Simulation summary

When the recoil ejection of WF from the surface of (110)-oriented tungsten with 1.2 × 10¹⁴ fluorine atoms/cm² added to its bare surface (kick along the outward normal to the group WF as a whole with ligands that it shared with its neighbours, which has 10 W-W and 1 F-W bonds to the surface and whose W lies 1.62 Å below the highest atom, 0.85 nm² cell at 0 K) is calculated with DFT (r2SCAN), the average W–W bond distance to the substrate before the kick is 2.91 Å, the bond length d_F–W to the substrate before the impulse is 2.13 Å, the W–F distance inside the group before the recoil kick is 2.13 Å, the net charge of the group from Bader analysis before the impulse is -0.48 e, the atoms-in-molecules (AIM) charge on the kicked W before the impulse is 0.22 e and the average net atomic charge (Bader) per W atom bonded to it before the recoil is applied is 0.02 e.
When the reaction Co(CO)3(NO)* → Co(CO)3* + NO* on Co/Si-terminated CoSi(100) precovered with 2.6 N(CH3)2 per nm² (1.17 nm² cell) is calculated with harmonic transition-state theory on rev-vdW-DF2 (remark: this method missed its lab check on clean surfaces' barriers; a pose with a barely broken bond is lower; an adsorbed state may be short-lived; it may split as it lands; the layer rearranges into a higher form than its reference, and a lower one may exist; no saddle, as the path falls straight to the products; may be too fast, as any rise to the separated fragments isn't counted), the log10(k1/s⁻¹), forward step, T = 200 °C is 13.0, the log10(k1/s⁻¹), forward step, T = 300 °C is 13.1 and the log10(k1/s⁻¹), forward step, T = 400 °C is 13.1.
We ran DFT (r2SCAN) on N transport along the (11-24)/[1-100] symmetric tilt grain boundary in hexagonal close-packed Ru (remark: this method missed its lab check) and found that its Em(N_i) along [1-100] is 1.63 eV and its Em(N_i) along [22-4-3] is 1.33 eV.
We ran r2SCAN+rVV10 on the etch step (*Si)2SiI2 + I(g) → (*Si)SiI3 + *Si• (I• breaking the Si-Si back bond; once the site has reacted with 1 HI) on Si(100)-(2×1), with one H on each dimer atom (1.18 nm² cell) (remark: a structure isn't fully relaxed; its electronic state is in doubt) and found that its difference in zero-point energy between the transition state and the adsorbed state (TS minus adsorbed) is -0.01 eV.
We ran DFT (r2SCAN) on a Ga atom (with a share of the trapped electrons; neighbours O at 1.94, 1.99 and 2.13 Å; nearest metal Ga at 2.92 Å; 1.89 Å from the defect) at an O vacancy (charge 0; the missing O was bonded to 3 Ga; nearest metals Ga at 1.9 Å, Ga at 2.2 Å, Ga at 2.4 Å, Ga at 2.6 Å and Ga at 3.9 Å) in indium gallium oxide (amorphous, 1 In per 5 Ga) (remark: such values missed their lab check; a learned potential made the glass; the sign means little, as η is near 1) and found that its ⁷¹Ga quadrupole coupling C_Q (eQV_zz/h) is 26.3 MHz and its ηQ is 0.99.
When Ru in an interstitial position in ordered AlSb0.5As0.5 (No. 115) (ordered alloy) is calculated with G₀W₀@r2SCAN + r2SCAN+rVV10 relaxation energies (remark: a lower state may be missing; spin-orbit coupling matters here, and is left out; less sure for a partly filled d or f shell; a charge may not be stable; not converged with the cell's size; not checked against measurements), the (2+/+) CTL above the VBM is 0.42 eV.
We ran RPBE//rev-vdW-DF2 on the reaction Co(CO)3(NO)(g) + 2 SiH2I2(g) → CoSi2(s) + 3 CO(g) + NO(g) + 4 HI(g) (remark: this method missed its lab check, putting depositions too far uphill) and found that its E_elec(products) − E_elec(reactants) is 4.72 eV, its free energy of reaction, ΔGr, at 200 °C and a partial pressure of 1 bar for each gas is 1.31 eV, its free energy of reaction, ΔGr, at 300 °C and a partial pressure of 1 bar for each gas is 0.68 eV and its free energy of reaction, ΔGr, at 400 °C and a partial pressure of 1 bar for each gas is 0.05 eV.
We ran r2SCAN on HSE06 geometries on Pt in an interstitial position in alpha-GaN (charge +3, spin 1/2, about C1 symmetry, nucleus: Pt with 6 N at 2.05 to 2.40 Å and 4 Ga at 2.40 to 2.71 Å, part of the defect and with the most spin) (remark: transition-metal guests' couplings missed their lab check; this charge is never the stable one; the orbital term is left out, and may be large; in a test radical the isotropic part was over 25% off the all-electron value) and found that its anisotropic ¹⁹⁵Pt hyperfine coupling constant b (A∥ = a + 2b) is 141 MHz.
We ran DFT (r2SCAN) on an O atom (bonded to 1 Ga and 2 Zn; 2.64 Å from the defect) at an O vacancy with one H 4.3 Å away (charge -1; as H on metal; the missing O was bonded to 2 In and 2 Zn; the metals nearest to the vacant site are In at 1.7 Å, Zn at 1.9 Å, Zn at 2.0 Å, Zn at 2.6 Å and Zn at 3.3 Å) in amorphous oxide with a metal composition of In:Ga:Zn = 1:1:2 (remark: not checked against measurements; a learned potential made the glass; it may ionize in a larger cell; metals trap two of the electrons, and in HSE06 such forms are almost never as stable as charge +1; includes a lasting rearrangement of the glass; without the cell's charged background, about 0.2 eV higher per unit of positive charge; with the core hole its sign may differ) and found that its initial-state contribution to the O 1s binding energy shift from the average over O atoms in the defect-free film is -0.32 eV and its initial-state O 1s core-level binding energy shift relative to the same atom in the defect-free structure is -0.29 eV.
We ran rev-vdW-DF2 on the reaction 5 Sc(MeCp)3(g) + 9/2 SiCl4(g) → Sc5Si3(s) + 15 cyclo[C(CH2)CHCHCHCH](g) + 3/2 SiCl2(g) + 15 HCl(g) (remark: this method missed its lab check, putting depositions too far uphill) and found that its E_elec(products) − E_elec(reactants) is 43.52 eV, its free energy of reaction, ΔGr, at 200 °C and a partial pressure of 1 bar for each gas is 24.87 eV, its free energy of reaction, ΔGr, at 300 °C and a partial pressure of 1 bar for each gas is 21.52 eV and its free energy of reaction, ΔGr, at 400 °C and a partial pressure of 1 bar for each gas is 18.18 eV.
We ran PBEsol on HSE06 geometries on Sn-site Os in cassiterite (O2Sn) (charge +3, spin 1/2, about D2h symmetry, nucleus: Sn with 6 O at 2.05 to 2.12 Å, 5.87 Å from the atom with the most spin, mean of 4 alike) (remark: the isotropic part lacks core polarization) and found that its ¹¹⁹Sn isotropic hyperfine parameter is -43.8 MHz and its axial component b of the tin-119 hyperfine tensor (A∥ = A_iso + 2b) is -1.72 MHz.
We ran r2SCAN+rVV10 on substitutional Mo on the Al site near the interface of amorphous Al2O3 on monolayer MoS2 (5.0 Å into the amorphous Al2O3 from interface 1, at a site bonded to 4 O, Fermi level at the VBM of monolayer MoS2, against bcc Mo and fcc Al) (remark: one site in one model; includes a wider rearrangement of the stack; not checked against measurements) and found that its formation energy of the defect with charge q = +2 is 1.72 eV.
We ran LAK on r2SCAN geometries on F-43m GaSb containing 2.7×10²⁰ cm⁻³ of Te_Sb defects (1.56% of Sb sites) (non-SOC calculation, ordered array of charge-neutral dopants, undoped r2SCAN+rVV10 cell parameters) (remark: not checked against measurements) and found that its Fermi level relative to the conduction band minimum in the rigid-band model of the undoped host with the same number of electrons is 0.349 eV and its density of states at EF with the host bands unperturbed and EF shifted to give the same electron concentration is 2e+21 per eV per cm³.
We ran r2SCAN-D4/SMD//B3LYP-D4 with no outer waters on the aqueous conversion of [WO2(C2HO4)(C2O4)(H2O)]⁻ (distorted octahedral, singlet, ligand bound by 3 carboxyl O, protonated at carboxyl O) to [WO2(C2HO4)(C2O4)]⁻ (octahedral, singlet, ligand bound by 4 carboxyl O, protonated at carboxyl O) (balanced by liquid water; ligand, in any protonation state: oxalate) (remark: not checked against measurements) and found that its change in standard Gibbs free energy at 25 °C is -10.8 kJ/mol.
We ran r2SCAN+rVV10 on a single Nb adatom on Cu(110) (remark: the adatom is metastable, as it's lower once it enters or rearranges the surface; functionals disagree on its spin) and found that its minimum adatom–Cu distance in the ground-state adsorption geometry is 2.52 Å, its height above the topmost atom of the clean surface at the most stable adsorption site is 1.28 Å, its Bader charge in the most favourable adsorption site is 0.75 e and its Hirshfeld spin moment (absolute value) of the adsorbed atom at its global-minimum adsorption site is 2.04 μ_B.
When an added O atom (bonded to 5 Ti at 2.09 to 2.22 Å; 2.3 Å into the electrode from the electrode's outer plane) at interstitial O (2.3 Å into the electrode from the electrode's outer plane) in a stack of m-phase HfO2(010) film between TiN(001) contacts is calculated with LAK ΔSCF on r2SCAN geometries (remark: atoms' shifts narrowly missed their lab check; one small model of the interface; the stack has a lower, rebuilt form; includes a wider rearrangement of the stack; atoms move off their sites), the O 1s core-electron binding energy (CEBE) from the Fermi level, with one-line calibration to experiment is 530.97 eV.
When a regular Si-Si bond with added H and Cl near the interface of SiO2 on Si0.75Ge0.25(001) strained to Si (distance from interface 1 into the Si0.75Ge0.25: 1.6 Å) is calculated with HISS (remark: one site in one model; not checked against measurements), the ΔE_pass vs. H2 and Cl2 molecules, Fermi level at the Si0.75Ge0.25 midgap (exothermic < 0) is -0.27 eV and the passivation reaction energy (negative if exothermic) from HCl (Fermi level at mid-gap of Si0.75Ge0.25) is 0.74 eV.
We ran rev-vdW-DF2 on Ru(acac)3 on the Al/Ru-terminated RuAl(110) surface (acac: acetylacetonate) and found that its change in zero-point energy upon adsorption is -0.08 eV, its q_ads (Bader) is -2.10 e, its Δφ on adsorption at 1.77 nm² per adsorbate is -1.29 eV and its largest harmonic frequency of the adsorbed species is 3105 cm-1.
We ran PBE0-D3(BJ)//ωB97X-D3(BJ) on the gas-phase silylation Ni(Me-amd)2 + SiH4 → Ni(Me-amd)(SiH3) + HMe-amd (HMe-amd: N,N'-dimethylacetamidine, Me-amd: N,N'-dimethylacetamidinate) (remark: not checked against measurements; the saddle lies below the separated products; part of the path wasn't followed, so the barrier may be higher) and found that its ΔH‡ (298 K, singlet path, vs. separated reactants) is 53.0 kJ/mol.
When the surface reaction Si2H6(ads) → SiH3SiH2(ads) + H(ads) on Ni/Si-terminated NiSi(111) initially covered with 6.9 Cl adatoms per nm² (A = 1.16 nm²) is calculated with rev-vdW-DF2 (remark: this method missed its lab check on clean surfaces' barriers; the layer rearranges into a higher form than its reference, and a lower one may exist; the surface itself rearranges), the reverse activation energy relative to the separately adsorbed products is 0.48 eV.
We ran transition-state theory on r2SCAN+rVV10 on the reaction WF5* → WF4* + F* (further dissociation; following WF6 → WF5* + F*; the grafted W is bonded to three N of the surface) on clean (0001) face of β-Si3N4 (surface supercell of 1.50 nm²) (remark: not checked against measurements; the starting surface has a lower form) and found that its log10[k(100 °C)/s⁻¹] is 2.3, its log10[k(200 °C)/s⁻¹] is 4.5, its log10[k(300 °C)/s⁻¹] is 6.0 and its log10[k(400 °C)/s⁻¹] is 7.0.
When a Ga atom (bonded to 5 O; 3.62 Å from the defect) at an O vacancy (charge +2; the missing O was bonded to 3 Ga; nearest metals Ga at 2.4 Å, Ga at 2.8 Å, Ga at 2.9 Å, Ga at 3.2 Å and Ga at 3.3 Å) in amorphous In-Ga-Zn oxide (In:Ga:Zn = 1:4:1) is calculated with DFT (r2SCAN) (remark: not checked against measurements; a learned potential made the glass; includes a lasting rearrangement of the glass; without the cell's charged background, about 0.2 eV higher per unit of positive charge; with the core hole its sign may differ), the initial-state contribution to the Ga 1s binding energy shift from the average over Ga atoms in the defect-free film is -0.32 eV and the initial-state Ga 1s core-level binding energy shift relative to the same atom in the defect-free structure is 0.13 eV.
We ran ωB97M-V//ωB97X-D3(BJ) on gaseous Zr(OMe)4(SMe2) (name: (dimethyl sulfide)tetramethoxozirconium) and found that its positive-ion energy change on relaxing from the neutral's geometry is -1.01 eV.
We ran RPBE ΔSCF on r2SCAN+rVV10 geometries on a C atom (in C3H8N; bonded to 3 H and C) of the adsorbed product of the step Zr(NEtMe)4 → Zr(NEtMe)3* + NEtMe* on clean (100) surface of TiN (coverage 0.86 × 10¹⁴ cm⁻²) (remark: not checked against measurements; the product may have lower forms; the hole is probably overscreened in this small cell) and found that its core-level C 1s binding-energy shift (relative to C bonded to 3 H and C in gaseous Zr(NEtMe)4, after adding the adsorbate-free surface's work function) is -1.62 eV.
When the gas-phase dissociative electron attachment e⁻ + Pd(NH2)(hfac) → Pd(NH2)⁻ + hfac (hfac: hexafluoroacetylacetonato) is calculated with PBE0-D3(BJ)//ωB97X-D3(BJ) (remark: not checked against measurements), the thermochemical threshold at 0 K is 2.08 eV.
We ran PBEsol on HSE06 geometries on a defect pair of H in an interstitial position and Al-site Ti in wurtzite AlN (charge -2, spin 1, about Cs symmetry, nucleus: Ti with 1 H at 1.76 Å and 4 N at 2.11 to 2.19 Å, part of the defect and with the most spin) (remark: not checked against measurements) and found that its CQ(⁴⁷Ti) is -34.1 MHz.
When the removal of one surface atom as In(g) on clean (110) surface of In0.5Ga0.5As (cell area 1.46 nm²) is calculated with r2SCAN+rVV10 (remark: not checked against measurements; an upper bound; the alloy is an ordered stand-in), the minimum removal energy over the sites sampled, any ligands coming from the surface is 4.52 eV.
We ran r2SCAN on r2SCAN+rVV10 geometries on a C atom (bonded to H, N and C; one of 2 alike) of intact adsorbed pyridine on fluorinated anatase TiO2(101), with 5.2 terminal F and 5.2 bridging F per nm² (coverage 0.86 × 10¹⁴ cm⁻²) and found that its ground-state QTAIM charge of C is 0.54 e, its final-state partial charge on C from Bader analysis, including the charge of the core hole is -0.68 e and its Bader electrons gained by the adsorbate upon core-hole creation (overestimates the charge transfer) is 0.16.
We ran DFT (r2SCAN) on an O atom (bonded to 2 Ga and 1 Zn; 3.19 Å from the defect) at interstitial H (charge +1; as a hydroxyl; nearest metals Zn at 2.3 Å, Ga at 2.6 Å, Ga at 2.6 Å, Zn at 2.6 Å and Zn at 2.7 Å) in gallium zinc oxide (amorphous, 1 Ga per 1 Zn) (remark: such values missed their lab check; a learned potential made the glass) and found that its C_Q(¹⁷O) is 6.24 MHz and its ηQ is 0.46.
We ran DFT (r2SCAN) on an O atom (bonded to 4 Zn; 3.74 Å from the defect) at an O vacancy holding one H (charge +1; as H on metal; the missing O was bonded to 1 In and 3 Zn; nearest metals In at 1.8 Å, Zn at 2.1 Å, Zn at 2.2 Å, Zn at 2.2 Å and In at 3.3 Å) in indium zinc oxide (amorphous, 1 In per 3 Zn) (remark: not checked against measurements; a learned potential made the glass; without the cell's charged background, about 0.2 eV higher per unit of positive charge; with the core hole its sign may differ) and found that its initial-state contribution to the O 1s binding energy shift from the average over O atoms in the defect-free film is 0.09 eV and its initial-state O 1s core-level binding energy shift relative to the same atom in the defect-free structure is -0.09 eV.
When the gas-phase dissociation WCl5(NMe3) → WCl5 + NMe3 is calculated with ωB97M-V//ωB97X-D3(BJ) (remark: not checked against measurements), the bond dissociation energy at 0 K is 1.11 eV.
When the decomposition of surface-bound MoOF4 to surface-bound MoOF3 and fluorine adatom on Mo(321) is calculated with rev-vdW-DF2 (remark: this method puts whole depositions too far uphill), the reaction energy at infinite separation of the adsorbed species is -1.50 eV.